Calculated properties

compound & space group & system & functional & remark & result \\
\hline
monoclinic HfO2 & P21/c & vacancy of Hf next to a vacancy of O, on the O site with 3 Hf neighbours at a mean 2.08 Å, net spin 1 μB at charge +1 and 0 μB at charge 0 & r2SCAN meta-GGA & the host also self-traps holes; such energies were too low in their lab check & E_opt (vertical), hole photoionization to the valence band from charge +1 2.10 eV \\
CoAl & Pm-3m & in tension along [221], other stresses relaxed & r2SCAN meta-GGA & run without spin, though a magnetic state lies lower at the highest stress & true tensile stress at 1% strain 3.60 GPa; true tensile stress at 2.5% strain 8.57 GPa; true tensile stress at 5% strain 15.7 GPa; true tensile stress at 7.5% strain 21.4 GPa; true tensile stress at 10% strain 25.8 GPa; true tensile stress at 12.5% strain 29.1 GPa \\
(0001)-oriented SiO2 in the α-quartz phase with an uncovered, siloxane-bridged surface & - & reaction SiH(NMe2)3 → SiH(NMe2)2* + NMe2* (dissociative adsorption), 1.44 nm² cell & r²SCAN+rVV10 & so low a frequency is only rough & lower bound on the magnitude of the unstable-mode frequency at the transition state 61 1/cm \\
non-polar orthorhombic (Pbcn) HfO2 with Tb on 6.25% of the cation sites and compensating vacancies on 1.56% of the O sites & - & stress-free, one quasi-random Hf30Tb2O63 cell & HSE06 on r²SCAN+rVV10 geometries & not checked against measurements & energy difference from the polar Pca2_1 phase, E − E(Pca2_1) 30.3 meV per formula unit \\
TiSi2 & Fddd & randomly placed Ni atoms on Ti sites, 11.9 per 100 lattice sites, or 36% of the Ti sites & r²SCAN on PBEsol geometries & - & rough proportion of the projected density of states (PDOS) at the Fermi energy due to titanium 51 %; rough proportion of the projected density of states (PDOS) at the Fermi energy due to silicon 23 %; rough proportion of the projected density of states (PDOS) at the Fermi energy due to nickel 26 % \\
hydroxylated wurtzite ZnO(0001), with 5.6 bridging OH per nm² & - & surface Zn atom (bonded to 3 O, and to Cl of the adsorbate; 1.3 Å below the adsorbate-free surface's top heavy atom) beside reacted SiH2Cl2 (split into ClH2Si (on O) and Cl (on Zn)), coverage 0.92 per nm² & PBEsol ΔSCF on r²SCAN+rVV10 geometries & its lab check passed, but had no case like this; the slab has an unscreened polarization field; the slab's own field lowers the top's lines by roughly 0.2 eV against the substrate's; other products may be lower & Zn 2p3/2 chemical shift referenced to the substrate's own Zn 2p3/2 line 0.29 eV \\
gas-phase reaction SnCl4 + HBr → SnBrCl3 + HCl & - & - & transition-state theory with Eckart tunneling on PBE0-D3(BJ)//ωB97X-D3(BJ) & the same calculation in ωB97M-V missed its lab check on rates & log10 of the bimolecular rate constant in cm³/(molecule·s) at 100 °C (high-pressure limit) -20.6; log10 of the bimolecular rate constant in cm³/(molecule·s) at 200 °C (high-pressure limit) -19.0; log10 of the bimolecular rate constant in cm³/(molecule·s) at 300 °C (high-pressure limit) -17.8; log10 of the bimolecular rate constant in cm³/(molecule·s) at 400 °C (high-pressure limit) -17.0 \\
amorphous In-Ga-Zn-O (In:Ga:Zn = 3:2:1) & - & H atom (neighbours Ga at 1.79 Å (which has 4 O), In at 2.02 Å (5 O); nearest O at 2.49 and 2.56 Å) at an O vacancy holding one H (charge +1; as H on metal; the missing O was bonded to 1 In, 1 Ga and 1 Zn; nearest metals Ga at 1.8 Å, In at 2.1 Å, Zn at 2.3 Å, Ga at 3.1 Å and In at 3.7 Å) & HSE06 on r²SCAN geometries & such values missed their lab check, which had only other elements; a learned potential made the glass & electric quadrupole coupling constant C_Q of the ²H nucleus 0.038 MHz; quadrupolar asymmetry parameter η_Q 0.73 \\
3C-SiC & F-43m & C on Si's site next to a vacancy of Si, 3C polytype, charge -1, Cs symmetry, local vibrational mode: the highest of 3, mostly of atoms other than the defect's C, in a phonon gap & r2SCAN meta-GGA & - & highest proportion of the mode's vibrational kinetic energy localised on any one of the 3 C neighbours 1.69 Å from the C of the defect 0.29; proportion of the mode's vibrational kinetic energy localised on one C neighbour 1.69 Å from the C of the defect (2nd highest of 3 such neighbours) 0.22; proportion of the mode's vibrational kinetic energy localized on one C neighbor 1.69 Å from the C of the defect (3rd highest of 3 such neighbors) 0.10; proportion of the vibrational mode's kinetic energy localised on the carbon of the defect 0.04 \\
one palladium atom incorporated on the aluminum sublattice of RhAl at 4.3 Å below the Al/Rh-terminated (110) face & - & - & r²SCAN+rVV10 on rescaled rev-vdW-DF2 geometries & the same calculation in rev-vdW-DF2 missed its lab check on pure metals & substitution energy of Pd for Al relative to bulk Pd and bulk Al 2.79 eV \\
undercoordinated Si atom with three C neighbours near the interface of 4H-SiC/SiO2 on the polar faces of the 4H-SiC & - & 0.8 Å into the 4H-SiC from interface 1, the Si face, (0001), of 4H-SiC against SiO2, total charge 0, reaction: Si• + H2S → Si-SH + H & r²SCAN+rVV10 & one path at one site in one model; more than one step, with one saddle converged; not checked against measurements & E_a (forward) 1.58 eV \\
Nb & Im-3m & Ga solute substituting for Nb at the screw dislocation with Burgers vector 1/2⟨111⟩, Burgers vector 1/2⟨111⟩, line along ⟨111⟩, one defect per 8.5 Å of line & GGA-PBEsol & - & shortest interatomic distance to Ga in the bulk crystal 2.82 angstrom; Löwdin charge of Ga in the bulk -0.81 e \\
dissociation of adsorbed SiCl4 into adsorbed SiCl3 and Cl on Co/Si-terminated CoSi(100) at a preadsorbed Si coverage of 13.7 nm⁻² & - & 1.17 nm² cell & harmonic transition-state theory on r²SCAN+rVV10//rev-vdW-DF2 & the same calculation in rev-vdW-DF2 missed its lab check on clean surfaces' barriers; the saddle is mainly another motion than the bond's breaking; the slab's lower magnetic state isn't used; may be too fast, as any rise to the separated fragments isn't counted & base-10 logarithm of the forward reaction rate constant in s⁻¹ at 200 °C 4.8; base-10 logarithm of the forward reaction rate constant in s⁻¹ at 300 °C 6.1; base-10 logarithm of the forward reaction rate constant in s⁻¹ at 400 °C 7.0; log10 of the reactive sticking coefficient at 300 °C -6.0 \\
β-Si3N4(0001) (NH2: 6.0 nm⁻², NH: 6.0 nm⁻²) & - & band of the Hf-N stretch of N bonded to two C and Hf (one mode per cell) at the reacting site before the step N-Hf(NH2)(NEtMe)2* + NH3 → N-Hf(NH2)2(NEtMe)* + HNEtMe (earlier: Hf(NEtMe)4 binds at N-H and loses NEtMe as HNEtMe, then NH3 replaces the grafted group's NEtMe with NH2, releasing HNEtMe), 1.5 nm² cell & r²SCAN+rVV10 & - & mean bond distance of the stretching bonds 2.065 angstrom; Cartesian interatomic force constant along the bond 14.9 eV/Å² \\
rhombohedral Sb2Te3 & - & Bi on the Te site, on the 6c site with 3 Sb neighbours at a mean 3.00 Å & HSE06 hybrid DFT & - & nearest-neighbour Bi–Sb distance, charge state -1 2.99 angstrom; displacement of Bi from the lattice site in charge state -1 0.35 angstrom \\
sigma-5 (310)[001] symmetric tilt grain boundary in fcc Cu with Li impurity & - & one solute atom per 0.81 nm² & GGA-PBEsol & only its sign in r2SCAN was checked against measurements & Rice-Wang strengthening energy per solute atom (positive = strengthening, negative = embrittling), solute left at its as-cleaved site -0.22 eV \\
gallium zinc oxide (amorphous, 1 Ga per 1 Zn) & - & O atom (of a hydroxyl; neighbours Ga at 1.85 Å (which has 4 O), Zn at 1.97 Å (4 O); H at 0.984 Å; 0.98 Å from the defect) at interstitial H (charge +1; as a hydroxyl; nearest metals Ga at 2.4 Å, Zn at 2.5 Å, Ga at 2.6 Å, Zn at 3.1 Å and Zn at 3.1 Å) & r2SCAN meta-GGA & such values missed their lab check; a learned potential made the glass; includes a lasting rearrangement of the glass; the sign means little, as η is near 1 & oxygen-17 quadrupolar coupling C_Q -6.16 MHz; quadrupolar asymmetry parameter η_Q 0.93 \\
InAl3As4 & P-43m & Re on In's site, an ordered alloy & HSE06 hybrid DFT & - & lowest stable charge state -1 e \\
InAlP2:Sn (P-4m2, [Sn] = 3.4×10²⁰ cm⁻³, 3.12% of In sites) & - & ordered alloy, periodic array of neutral dopants, at the undoped r2SCAN lattice, no spin-orbit coupling & TASK on r²SCAN geometries & not checked against measurements; its carriers are neither clearly free nor bound & doping-induced valence band edge shift (aligned at the host cores) -0.014 eV; VBM spectral weight 99 %; Sn character of the VBM 0.2 %; difference in valence band edge energy between spin channels (minority minus majority) 0.003 eV; doping-induced conduction band edge shift (aligned at the host cores) -0.039 eV; spectral weight retained by the conduction band edge 98 % \\
bixbyite In2O3 & Ia-3 & Mn on In's site, on the In site with 6 O neighbours at a mean 2.19 Å, net spin 3 μB at charge +1 and 4 μB at charge 0, in a metastable form at charge +1 & DD-r²SCAN & - & mass-weighted atomic displacement between the relaxed +1 and 0 charge states 2.54 amu^½ Å; ΔR_max between charge states +1 and 0 0.30 angstrom \\
monoclinic ZrO2 & - & Se on the O site, charge +1, spin 1/2, on the O site with 3 Zr at a mean 2.09 Å, about C1 symmetry, nucleus: O with 4 Zr at 2.18 to 2.28 Å, 2.85 Å from the atom with the most spin & HSE06 hybrid DFT & this charge is never the stable one & site-projected net spin of p character (PAW sphere) 0.044 electrons \\
amorphous In-Ga oxide (In:Ga = 1:5) & - & In atom (bonded to 7 O; to 6 O without the defect; 2.68 Å from the defect) at interstitial H (charge -1; as a hydroxyl; nearest metals Ga at 2.6 Å, In at 2.7 Å, Ga at 2.8 Å, Ga at 3.1 Å and Ga at 3.2 Å) & HSE06 on r²SCAN geometries & such values missed their lab check, which had only other elements; a learned potential made the glass; metals trap two of the electrons, and in HSE06 such forms are almost never as stable as charge +1; includes a lasting rearrangement of the glass; the sign means little, as η is near 1 & indium-115 quadrupolar coupling C_Q 154 MHz \\
Mo((CH3)3CN)2(N(CH3)2)2* → Mo((CH3)3CN)2(CH3NCH2)(N(CH3)2)* + H* on Mo(321) at an O precoverage of 7.8 nm⁻² & - & 1.67 nm² cell & harmonic transition-state theory on optB88-vdW//rev-vdW-DF2 & the same calculation in rev-vdW-DF2 missed its lab check on clean surfaces' barriers; the layer rearranges into a higher form than its reference, and a lower one may exist; it may split as it lands; may be too fast, as any rise to the separated fragments isn't counted & base-10 logarithm of the forward reaction rate constant in s⁻¹ at 200 °C 4.7; base-10 logarithm of the forward reaction rate constant in s⁻¹ at 300 °C 6.2; base-10 logarithm of the forward reaction rate constant in s⁻¹ at 400 °C 7.3 \\
PdSi & Pnma & free-standing 0.61 nm diameter [001] nanowire, 12 atoms per repeat, as Pd6Si6 & r2SCAN meta-GGA & - & density of states at the Fermi level 0.620 states/(eV atom) \\